* EuPt2Si2 in I4/mmm, #139: r2SCAN meta-GGA (remark: elastically unstable) C11 196 GPa, C12 64.8 GPa, C13 101 GPa, C33 215 GPa, C44 76.7 GPa, C66 -5.8 GPa